First-principles data

Crystal	Space group	Method	Result	lab value
SrP	No. 189	r2SCAN meta-GGA	electronic permittivity 6.64; lowest optical vibration at Γ 105 cm⁻¹; highest vibration at Γ, with the longitudinal shift 425 cm⁻¹	-
LaMo2O6	No. 4	HSE06, on the structure from r²SCAN+U	electronic permittivity 5.13	-
VO(AsO4)	No. 9	r2SCAN meta-GGA	electronic permittivity 4.34; lowest optical vibration at Γ 85 cm⁻¹; highest vibration at Γ, with the longitudinal shift 1086 cm⁻¹; mean frequency of the polar vibrations 282 cm⁻¹	-
K3Ta3O6(BO3)2	No. 189	r²SCANh	electronic permittivity 3.70; lowest optical vibration at Γ 53 cm⁻¹; highest vibration at Γ, with the longitudinal shift 1435 cm⁻¹	-
Al3CrO6	No. 146	HSE06, on the structure from r²SCAN+U	electronic permittivity 3.54	-
SrAu2O4	No. 88	r2SCAN meta-GGA	electronic permittivity 5.84; lowest optical vibration at Γ 104 cm⁻¹; highest vibration at Γ, with the longitudinal shift 674 cm⁻¹	-
CsLaO2	No. 194	r²SCANh	electronic permittivity 3.67; lowest optical vibration at Γ 34 cm⁻¹; highest vibration at Γ, with the longitudinal shift 459 cm⁻¹	-
8H-ZnS	P63mc	r²SCANh	electronic permittivity 5.18; lowest optical vibration at Γ 34 cm⁻¹; highest vibration at Γ, with the longitudinal shift 348 cm⁻¹	ZnS (zincblende, F-43m): electronic permittivity = 5.07
Sc2ZrO5	No. 62	r2SCAN meta-GGA	electronic permittivity 5.25; lowest optical vibration at Γ -10 cm⁻¹; highest vibration at Γ, with the longitudinal shift 732 cm⁻¹	-
BaMo2(PO4)3	Cc	HSE06, on the structure from r²SCAN+U	electronic permittivity 3.31	-
Zn2SiO4 phase II	-	r²SCANh	electronic permittivity 3.09; lowest optical vibration at Γ 106 cm⁻¹; highest vibration at Γ, with the longitudinal shift 1005 cm⁻¹	-
Li2Cr2O7	No. 15	r2SCAN meta-GGA	electronic permittivity 3.28; lowest optical vibration 58 cm⁻¹; highest vibration at Γ, with the longitudinal shift 1062 cm⁻¹	-